Computed values

| crystal | symmetry | case | theory | remark | result |
|---|---|---|---|---|---|
| MgCaSrH6 | P3m1, #156 | superlattice with 1/1 periodicity | HSE06 | - | electron effective mass m* 0.43 m₀ |
| ScInN2 | Cmmm | 1 + 1 superlattice | r2SCAN | doubtful | mh* (harmonic average over directions) 1.854 m₀ |